Calculated properties

Sr2Pt4AuGe3 (P-4m2)
functional: r²SCAN
quadrupole coupling size (Au): 68.9 MHz
highest NQR line (Au): 34.4 MHz

C8H12HgN2S2 (C2/c, No. 15)
functional: r²SCAN+rVV10
quadrupole coupling size (Hg): 366 MHz
highest NQR line (Hg): 194 MHz

cesium gold fluoride CsAuF6 (R-3, No. 148)
functional: r²SCAN
quadrupole coupling size (Au): 6.43 MHz
highest NQR line (Au): 3.22 MHz

TaAu2Zn intermetallic (P4/mmm, No. 123)
functional: r²SCAN
quadrupole coupling size (Au): 30.3 MHz
highest NQR line (Au): 15.2 MHz

V2Pd6Au (C2/m)
functional: r²SCAN
quadrupole coupling size (Au): 222 MHz
highest NQR line (Au): 113 MHz

YIrSbO (P4/nmm, No. 129)
functional: r²SCAN
quadrupole coupling size (O): 0.049 MHz
highest NQR line (O): 0.015 MHz

Mg8PdAu2 intermetallic (C2/m, No. 12)
functional: r²SCAN
quadrupole coupling size (Au): 118 MHz
highest NQR line (Au): 66.0 MHz

strontium iridium arsenide SrIr2As2 (I4/mmm, No. 139)
functional: r²SCAN
quadrupole coupling size (Ir): 101 MHz
highest NQR line (Ir): 50.5 MHz